Computed values

BaSe (Fm-3m), on the lattice of BaS | WC | arithmetic mean of the Voigt and Reuss shear moduli 26.72 GPa | Hill-averaged Young's modulus 70.11 GPa | C11 150.3 GPa | C12 17.97 GPa | C44 13.01 GPa
Cd1 Hg1 S4 Zn2 (Cm) | Stillinger-Weber (force field) | arithmetic mean of the Voigt and Reuss shear moduli 32.73 GPa | Hill-averaged Young's modulus 86.75 GPa | Poisson's ratio ν$_{H}$ in the Hill approximation 0.326 | polycrystalline P-wave velocity 4.868 km/s | polycrystalline transverse sound velocity 2.476 km/s | Debye temperature from elastic wave velocities 293.8 K